Calculated properties

Sn3SSe5 (R3), -0.75% biaxial strain in the (0001) plane | PET-OMAD-S+D3(BJ) (machine-learned potential) | energy relative to the unstrained cell: 0.769 meV/atom | mean in-plane stress, positive in tension: -0.722 GPa